PtCuAl2 [P-6m2]
functional: GGA-PBEsol
electronic DOS in a window of about ±0.2 eV centered on the Fermi energy: 0.335 states/eV per atom
Voigt–Reuss–Hill shear modulus: 51.88 GPa
Young's modulus (Voigt–Reuss–Hill average): 139.4 GPa
C11: 190.3 GPa
C12: 114.2 GPa
C13: 115.3 GPa

K2LaAgI6 [P-3m1]
functional: PET-MAD-S 1.6 (machine-learned potential)
C11: 24.00 GPa
C12: 9.86 GPa
C13: 6.67 GPa
C33: 15.76 GPa
C44: -2.90 GPa

PbSn4Se5 [R-3m]
functional: MACE-MPA-0 (machine-learned potential)
Voigt–Reuss–Hill shear modulus: 20.13 GPa
Young's modulus (Voigt–Reuss–Hill average): 52.79 GPa
C11: 72.91 GPa
C12: 28.00 GPa
C13: 39.38 GPa
C33: 60.26 GPa

BaPdZn2 [R-3m]
functional: PET-OMAD-S (machine-learned potential)
ΔHf: -0.40 eV per atom

Cs2Sn2BrCl5 [Cm]
functional: r2SCAN+rVV10
average volume per atom: 33.1 Å3/atom

Ta2NbSi [Ama2]
functional: r2SCAN+D3(BJ)-ATM+SOC
average volume per atom: 16.4 Å3/atom

TaNb3Se2 [P4mm], +3% biaxial strain in the (001) plane, other dimensions held
functional: rVV10
remark: without LO-TO splitting
maximum zone-center phonon frequency (no LO-TO splitting): 242 cm⁻¹

BaNiSn3 [I4mm], +1% biaxial strain in the (001) plane
functional: r²SCAN
lattice strain perpendicular to the (001) planes: -0.717 %